When a nearest-neighbor Y_Al–Zn_Al pair in AlN (charge -1, atom: N with 2 Al at 1.82 Å, 1 Zn at 2.01 Å and 1 Y at 2.15 Å, 2.0 Å from the defect) is calculated with r2SCAN meta-GGA, the net Bader charge on N in the ground state is -2.13 e and the change in N Bader charge relative to the perfect crystal is 0.28 e. We ran r2SCAN on r2SCAN+rVV10 geometries on an N atom (bonded to 2 C and Si; N-C 1.48 Å, N-Si 1.77 Å) of intact adsorbed SiH2(NEt2)2 on Ru(0001), with a full layer of H in fcc hollows (coverage 0.63 per nm²) (remark: at best metastable, as a reacted form is lower) and found that its N Bader charge (ground state) is -1.46 e, its Q_Bader of N (final state, incl. core-hole charge) is -1.31 e and its screening electrons gained by the adsorbate with the core hole (Bader count, which overstates charge transfer) is 0.59. When a surface N atom (bonded to 2 Si, and to Pt of the adsorbate; 0.3 Å below the adsorbate-free surface's top heavy atom) beside reacted Pt(MeCp)Me3 (split into C9H15Pt (on N and Si) and H (on N)) on clean β-Si3N4(0001) surface (coverage 0.67 per nm²) is calculated with r2SCAN on r2SCAN+rVV10 geometries (remark: the surface is metastable, as it has a lower form; other products may be lower), the N Bader charge (ground state) is -2.07 e and the Q_Bader of N (final state, incl. core-hole charge) is -1.60 e. We ran r2SCAN on r2SCAN+rVV10 geometries on an N atom (bonded to 2 C, and to Si of the surface) of intact adsorbed 1,2,4-triazole on amorphous SiO2 bearing 4.1 fluorine atoms per square nanometer (coverage 0.69 per nm²) (remark: one small patch, and a learned potential made the glass; the surface is metastable, as it has a lower form) and found that its N Bader charge (ground state) is -1.39 e, its Q_Bader of N (final state, incl. core-hole charge) is -1.21 e and its screening electrons gained by the adsorbate with the core hole (Bader count, which overstates charge transfer) is 0.12.